{"compound": "ordered In₀.₁₂₅Al₀.₈₇₅N", "space_group": "Cm", "system": "chromium at an interstitial site, ordered alloy", "method": "r²SCAN", "remark": "a lower state may be missing", "unpaired electrons (charge +3)": 3, "unpaired electrons (charge 0)": 0.0, "local moment on the Cr atom (charge +3, in its PAW sphere) [μB]": 2.47}